compound; space group; system; method; remark; result
Ti/Al(111) (single adatom, B step, triangular microfacet); -; -; PBEsol; "the same calculation in r2SCAN+rVV10 missed its lab check on metal adatoms; the adatom is metastable, as it's lower once it enters or rearranges the surface; functionals disagree on its spin"; adsorption energy at the step's foot, from the free atom (negative if bound) -4.828 eV
reaction Al(N(CH3)2)3* + Ni(tmeda)Cl2* → Al(N(CH3)2)3Cl* + Ni(tmeda)Cl* on Al-terminated NiAl(100); -; tmeda: tetramethylethylenediamine; r2SCAN+rVV10//rev-vdW-DF2; "the same calculation in rev-vdW-DF2 missed its lab check; a much lower path may exist"; activation barrier from the separately adsorbed reactants 2.50 eV
low-k organosilicate glass (SiCOH) with a 1:3 CH3:Si ratio (Si₃₀C₁₀O₅₅H₃₀ supercell); -; reaction Si-CH3 + CH3OH → Si-OCH3 + CH4 of one molecule with one Si-CH3 bond, at one 1.83 Å bond picked as typical, with the attacked Si bonded to O at 1.61, O at 1.63, O at 1.65 and C at 1.83 Å, and the leaving C to 3 H and 1 Si at angles of 110°, 111° and 112° to the bond; r2SCAN+rVV10; "this method missed its lab check on reaction energies; the glass is a bond-switching model"; reaction energy (from the free gas and the empty glass, with the by-product removed to the gas, negative if favourable) -1.25 eV
rutile TiO2; P42/mnm; Ga on Ti's site next to interstitial H, charge -1, spin 1/2, about C1 symmetry, nucleus: O with 3 Ti at 1.87 to 2.04 Å, 2.04 Å from the atom with the most spin; HSE06; the sign means little, as η is near 1; "quadrupole coupling eQVzz/h of ¹⁷O 1.33 MHz; field-gradient asymmetry η 0.96"
second transition state in the aqueous oxidation of the Si-Si bond of SiH2-SiH2 in the ring SiH2(SiH2)4 (a cluster model of amorphous silicon) by H2O2; -; "3 further explicit waters, etchant at 1 mol/L, multistep oxidation; at this point: Si-O forms, Si-Si breaks, O-O breaks and H transfer"; B3LYP-D4/C-PCM; -; "Si-Si distance (bond to the leaving group) 2.445 Å; magnitude of the imaginary frequency 538 cm-1"
fluorinated monoclinic HfO2(001), with 7.6 bridging F per nm²; -; "surface O atom (bonded to 2 Hf, and to Si of the adsorbate; 0.1 Å below the adsorbate-free surface's top heavy atom) beside reacted SiF4 (split into F3Si (on Hf and O) and F (on Hf)), coverage 0.95 per nm²"; r2SCAN+rVV10; "one of several forms of this termination; the surface is metastable, as it has a lower form; other products may be lower"; "shortest bond length O-Hf 2.15 Å; longest bond length O-Hf 2.20 Å; bond length O-Si (to the adsorbate) 1.60 Å"
a-SiO₂ surface with an areal OH density of 4.1 × 10¹⁴ cm⁻²; -; "reaction O-H* + O-Nb(NtBu)(NEt2)2* → (O)2Nb(NtBu)(NEt2)* + HNEt2 (later ligand exchange; following O-H* + Nb(NtBu)(NEt2)3 → O-Nb(NtBu)(NEt2)2* + HNEt2; the grafted Nb is bonded to one O of the surface), 1.45 nm² cell"; r2SCAN+rVV10; one patch of a glass that a learned potential made; "calculated gap of the thin slab with its surface states (before the step) 4.11 eV; calculated gap of the thin slab with its surface states (at the transition state) 4.03 eV"
Al1 In1 P2; P4̄m2; Si-on-Al substitution; r²SCAN; this charge state isn't settled; "distance from the Si atom to its nearest neighbour, P (charge 0) 2.35 Å; displacement of the Si atom from the lattice site (charge 0) 0.18 Å"
breaking of the Ge-O bond in a cluster model of GeO₂, Ge(OH)₃-OGe(OH)₃, on reaction with H₃PO₄ in the aqueous phase; -; 6 further explicit waters, etchant at 1 mol/L, associative path; ωB97M-V/SMD//B3LYP-D4; this method missed its lab check; "Gibbs energy of the reactant complex relative to the separated reactants (25 °C) 14.6 kJ/mol; Gibbs energy of the first transition state relative to the separated reactants (Ge-O forms, 25 °C) 40.5 kJ/mol; Gibbs energy of the first intermediate relative to the separated reactants (adduct, 25 °C) 31.2 kJ/mol; Gibbs energy of the second intermediate relative to the separated reactants (adduct, 25 °C) 26.9 kJ/mol; Gibbs energy of the product complex relative to the separated reactants (25 °C) 5.6 kJ/mol"
reaction ZrCl₄* + SiCl₃* → ZrCl₃* + SiCl₄* on Si-terminated ZrSi₂(021) (axes c < a < b); -; -; RPBE//rev-vdW-DF2; this method puts whole depositions too far uphill; reaction energy (each species adsorbed separately) 0.33 eV
amorphous In-Ga-Zn oxide (In:Ga:Zn = 5:1:6); -; O atom (bonded to 1 In, 1 Ga and 1 Zn at 1.80 to 2.07 Å), defect-free, quenched sample 7; LAK on r2SCAN geometries; "such values missed their lab check; a learned potential made the glass"; quadrupole coupling C_Q of ¹⁷O 4.58 MHz
hydroxyl-covered monoclinic ZrO₂(1̄11) with a bridging OH density of 4.5 × 10¹⁴ cm⁻²; -; "surface Zr atom (bonded to 6 O, and to Cl of the adsorbate; 1.2 Å below the adsorbate-free surface's top heavy atom) beside intact adsorbed TaCl5, coverage 0.75 per nm²"; r2SCAN ΔSCF on r2SCAN+rVV10 geometries; "its lab check passed, but had no case like this; its calibration, in a metal, may not carry over; a bond of the surface opens; less sure for a transition metal in a compound"; core-level Zr 3d5/2 binding energy (from the vacuum level of the adsorbate-free surface, calibrated to one measured line) 186.60 eV